| crystal | functional | remark | result |
|---|---|---|---|
| monoclinic LuTaO4(010) contacted by hexagonal Cr2AlC(0001) | r²SCAN+rVV10 with HSE06 band edges | this method failed a lab check: a barrier's change between two metals on one substrate | electron barrier 1.25 eV; hole barrier 4.46 eV |
| orthorhombic Ti6Ge5(010)/α-SeO2(100) interface | r²SCAN+rVV10 | this method failed a lab check: work of separation | work of separation 3.13 J/m² |
| KNbO3/AgTaO3, pseudomorphic on AgTaO3(001) | a dielectric-dependent hybrid+SOC | - | hole barrier from the first layer into the second -0.496 eV; calculated first layer's gap 2.96 eV; calculated second layer's gap 3.32 eV |
| rock-salt MgO(100) contacted by tetragonal FePd(001) | r²SCAN+rVV10 with HSE06 band edges | this method failed a lab check: a barrier's change between two metals on one substrate | electron barrier 3.72 eV; hole barrier 2.97 eV |
| AlN/Ga0.1875Al0.8125N, pseudomorphic on AlN(0001) | HSE06+SOC | this method failed a lab check: barrier for holes | hole barrier from the first layer into the second -0.0879 eV |
| a-HfO2–HfRu interface | r²SCAN | a learned potential made the glass; this method failed a lab check: effective work function on HfO₂ | effective work function 3.73 eV |
| cubic Na2Se(111) contacted by hexagonal Zn(0001) | r²SCAN+rVV10 with HSE06 band edges | this method failed a lab check: a barrier's change between two metals on one substrate | electron barrier 1.09 eV; hole barrier 1.85 eV |
| hexagonal Ta4AlC3(0001)/fcc Cu(100) interface, fit 3 | r²SCAN+rVV10 | - | work of separation 4.19 J/m²; shortest distance across 2.53 Å; contact potential 0.301 eV |
| In0.1875Al0.125Ga0.6875As0.4375P0.5625/In0.4375Ga0.5625As0.8125P0.1875 on GaAs(001) | HSE06+SOC | - | electron barrier from the first layer into the second -0.487 eV; hole barrier from the first layer into the second -0.350 eV; calculated first layer's gap 1.82 eV; calculated second layer's gap 0.985 eV |
| β-AlGaO3/β-Ga1.75Al0.25O3, pseudomorphic on β-AlGaO3(−201) | a dielectric-dependent hybrid+SOC | this method failed a lab check: barrier for holes | hole barrier from the first layer into the second -0.201 eV |
| I41/amd WB(112) on I-4 Cu2ZnGeTe4(001) | r²SCAN+rVV10 with HSE06 band edges | this method failed a lab check: a barrier's change between two metals on one substrate | electron barrier 0.0949 eV; hole barrier 0.294 eV |
| SnSe2 on Cu2WS4 | r²SCAN+rVV10 with HSE06 band edges | this method failed a lab check: barrier for holes | hole barrier from the lower sheet into the upper 0.125 eV |